Relaxed structures from a DFT study of anatase TiO2 with 1 In for Ti and 1 V for Ti in 16 formula units; lowest arrangement found, stress-free

They can include metastable forms, forms that only their symmetry keeps from distorting, and reference structures, such as a clean host or a free molecule. Many lattices were held, and may come from another functional. Learned potentials proposed many of the starting structures, and made any amorphous part.

A crystal, started in the anatase structure (1 In, 32 O, 14 Ti and 1 V atoms), loosely relaxed in PBEsol with the lattice free:
48
Lattice="7.5582 0.0017 0.0171 0.0017 7.5798 -0.0261 0.0211 -0.0322 9.6331" pbc="T T T"
Ti 3.753 0.005 0.024
O 0.016 1.881 0.4
O 7.527 5.691 0.407
O 3.743 1.804 0.628
O 3.774 5.793 0.557
O 7.557 -0.001 1.997
O 7.56 3.787 1.967
O 3.781 0.071 2.174
O 3.799 3.713 2.234
Ti 0.131 1.905 2.347
Ti 7.561 5.69 2.385
V 3.925 2.035 2.51
Ti 3.78 5.901 2.475
O 1.912 1.888 2.805
O 5.65 1.886 2.773
O 1.882 5.68 2.801
O 5.675 5.683 2.818
O 7.545 1.844 4.359
O 3.791 1.851 4.364
O 3.776 5.684 4.433
O 7.555 5.667 4.384
Ti 1.844 1.83 4.8
Ti 1.872 5.637 4.781
Ti 5.671 5.629 4.787
Ti 5.692 1.822 4.862
O 1.876 3.748 5.147
O 5.684 3.751 5.167
O 5.668 7.544 5.196
O 1.885 7.551 5.176
O 1.884 5.674 6.748
O 1.882 1.844 6.752
O 5.691 1.845 6.766
O 5.686 5.672 6.774
Ti 1.931 3.762 7.123
Ti 5.729 3.775 7.153
Ti 1.896 7.544 7.183
Ti 5.682 7.531 7.208
O 3.783 3.757 7.438
O 7.566 3.761 7.522
O 7.564 7.552 7.623
O 3.784 -0.012 7.675
O 5.762 3.728 9.1
O 1.796 3.766 9.081
O 5.67 -0.01 9.217
O 1.895 7.539 9.178
In 3.774 3.764 9.615
Ti 7.563 3.759 9.598
Ti 7.562 7.539 9.619

A crystal, started in the anatase structure (InTi14VO32), loosely relaxed in PBEsol with the lattice free:
{"group": "Pm", "cell": {"a": 7.564, "b": 7.548, "c": 9.659, "beta": 90.07}, "sites": [["In", "1a", 0.2529, 0, 0.2532], ["O", "1a", 0.0023, 0, 0.7941], ["O", "1a", 0.2531, 0, 0.0291], ["O", "1a", 0.2547, 0, 0.4748], ["O", "1a", 0.5053, 0, 0.7931], ["O", "1a", 0.5159, 0, 0.2007], ["O", "1a", 0.7523, 0, 0.0376], ["O", "1a", 0.7548, 0, 0.461], ["O", "1a", 0.99, 0, 0.2008], ["O", "1b", 0.0048, 0.5, 0.8003], ["O", "1b", 0.0077, 0.5, 0.2141], ["O", "1b", 0.2553, 0.5, 0.0597], ["O", "1b", 0.2589, 0.5, 0.4658], ["O", "1b", 0.4973, 0.5, 0.2197], ["O", "1b", 0.5043, 0.5, 0.8003], ["O", "1b", 0.7515, 0.5, 0.0551], ["O", "1b", 0.7572, 0.5, 0.4634], ["O", "2c", 0.0016, 0.2533, 0.9608], ["O", "2c", 0.0027, 0.2525, 0.5508], ["O", "2c", 0.2494, 0.2714, 0.3061], ["O", "2c", 0.2542, 0.2536, 0.7149], ["O", "2c", 0.5045, 0.2528, 0.9599], ["O", "2c", 0.5057, 0.252, 0.5505], ["O", "2c", 0.7524, 0.2514, 0.3005], ["O", "2c", 0.7543, 0.2523, 0.7132], ["Ti", "1a", 0.4989, 0, 0.999], ["Ti", "1a", 0.753, 0, 0.2527], ["Ti", "1a", 0.9958, 0, 0.9993], ["Ti", "1b", 0.0013, 0.5, 0.0068], ["Ti", "1b", 0.5032, 0.5, 0.0021], ["Ti", "1b", 0.7713, 0.5, 0.2588], ["Ti", "2c", 0.0026, 0.2511, 0.756], ["Ti", "2c", 0.2527, 0.2501, 0.5144], ["Ti", "2c", 0.5074, 0.2496, 0.7546], ["Ti", "2c", 0.7535, 0.2494, 0.5049], ["V", "1b", 0.2719, 0.5, 0.2599]]}

A crystal, started in the anatase structure (1 In, 32 O, 14 Ti and 1 V atoms), relaxed in PBEsol with the lattice free:
48
Lattice="7.555 -0.0015 0.0088 -0.0015 7.5678 0.0272 0.0106 0.0337 9.669" pbc="T T T"
Ti 7.545 0.01 0.01
In 3.764 3.774 0.065
O 0.015 1.895 0.428
O 7.539 5.697 0.453
O 3.777 5.854 0.638
O 3.768 1.722 0.668
O 0.007 0.008 1.98
O 0.003 3.789 1.995
O 3.784 3.724 2.225
O 3.794 0.02 2.43
Ti 0.112 1.891 2.39
Ti 0.004 5.668 2.425
V 3.895 1.667 2.536
Ti 3.779 5.476 2.569
O 1.92 1.882 2.832
O 5.644 1.871 2.814
O 1.874 5.681 2.877
O 5.686 5.681 2.886
O 7.552 1.916 4.38
O 3.79 1.967 4.416
O 7.556 5.752 4.446
O 3.779 5.663 4.504
Ti 1.868 1.96 4.83
Ti 5.684 1.968 4.868
Ti 1.87 5.742 4.852
Ti 5.688 5.747 4.853
O 5.653 0.048 5.238
O 1.909 0.051 5.227
O 1.844 3.822 5.218
O 5.716 3.827 5.227
O 1.889 1.917 6.792
O 5.677 1.919 6.797
O 1.871 5.732 6.822
O 5.691 5.731 6.836
Ti 1.867 0.037 7.212
Ti 5.702 0.028 7.225
Ti 1.898 3.824 7.205
Ti 5.685 3.833 7.221
O 3.781 3.816 7.531
O 7.56 0.04 7.649
O 7.558 3.813 7.608
O 3.781 7.585 7.703
O 1.88 0.06 9.212
O 5.682 0.075 9.218
O 1.805 3.833 9.162
O 5.751 3.81 9.173
Ti 3.772 7.582 9.603
Ti 7.557 3.83 9.662

A crystal, started in the anatase structure (1 In, 32 O, 14 Ti and 1 V atoms), relaxed in r2SCAN+rVV10 with the lattice free:
48
Lattice="7.567 -0.0017 0.0097 -0.0018 7.5787 0.0269 0.0118 0.0335 9.6274" pbc="T T T"
Ti 7.555 0.008 0.013
In 3.768 3.777 0.061
O 0.019 1.897 0.419
O 7.548 5.702 0.445
O 3.785 5.847 0.621
O 3.773 1.735 0.654
O 0.008 0.008 1.978
O 0.002 3.793 1.995
O 3.793 3.731 2.222
O 3.8 0.024 2.393
Ti 0.116 1.893 2.377
Ti 0.006 5.673 2.415
V 3.904 1.67 2.516
Ti 3.787 5.482 2.553
O 1.926 1.885 2.812
O 5.651 1.872 2.792
O 1.881 5.692 2.857
O 5.694 5.694 2.867
O 7.566 1.915 4.368
O 3.799 1.961 4.398
O 7.57 5.76 4.434
O 3.786 5.672 4.491
Ti 1.878 1.965 4.809
Ti 5.699 1.972 4.848
Ti 1.876 5.753 4.832
Ti 5.697 5.758 4.833
O 5.663 0.048 5.213
O 1.915 0.051 5.201
O 1.849 3.828 5.19
O 5.726 3.832 5.199
O 1.894 1.921 6.772
O 5.686 1.923 6.775
O 1.874 5.74 6.801
O 5.7 5.74 6.816
Ti 1.872 0.039 7.187
Ti 5.709 0.029 7.2
Ti 1.892 3.832 7.18
Ti 5.682 3.84 7.194
O 3.787 3.824 7.492
O 7.572 0.043 7.614
O 7.569 3.82 7.57
O 3.787 7.599 7.673
O 1.81 3.838 9.132
O 5.758 3.808 9.143
O 1.886 0.054 9.185
O 5.69 0.073 9.192
Ti 7.568 3.834 9.615
Ti 3.777 7.589 9.577

A crystal, started in the anatase structure (1 In, 32 O, 14 Ti and 1 V atoms), relaxed in LDA with the lattice free:
48
Lattice="7.4946 -0.0011 0.0094 -0.0012 7.5107 0.0262 0.0114 0.0325 9.5698" pbc="T T T"
Ti 7.485 0.01 0.012
In 3.734 3.747 0.058
O 0.014 1.882 0.421
O 7.48 5.654 0.444
O 3.749 5.786 0.62
O 3.738 1.73 0.651
O 0.006 0.009 1.969
O 0.002 3.761 1.981
O 3.757 3.686 2.215
O 3.76 0.013 2.337
Ti 0.096 1.879 2.364
Ti 0.005 5.629 2.402
V 3.848 1.664 2.5
Ti 3.751 5.439 2.538
O 1.911 1.862 2.797
O 5.603 1.853 2.784
O 1.863 5.643 2.841
O 5.639 5.645 2.85
O 7.497 1.902 4.342
O 3.762 1.936 4.368
O 7.498 5.706 4.404
O 3.75 5.634 4.462
Ti 1.859 1.939 4.781
Ti 5.645 1.944 4.812
Ti 1.859 5.697 4.804
Ti 5.642 5.701 4.807
O 5.611 0.049 5.184
O 1.895 0.051 5.174
O 1.839 3.794 5.157
O 5.664 3.797 5.165
O 1.877 1.902 6.73
O 5.635 1.904 6.734
O 1.856 5.689 6.758
O 5.649 5.689 6.77
Ti 1.86 0.037 7.148
Ti 1.875 3.795 7.129
Ti 5.633 3.802 7.142
Ti 5.651 0.032 7.159
O 3.752 3.789 7.444
O 7.499 3.785 7.526
O 7.501 0.04 7.579
O 3.753 7.527 7.633
O 1.872 0.061 9.135
O 5.633 0.077 9.141
O 1.793 3.8 9.071
O 5.706 3.776 9.081
Ti 3.745 7.523 9.535
Ti 7.497 3.802 9.563
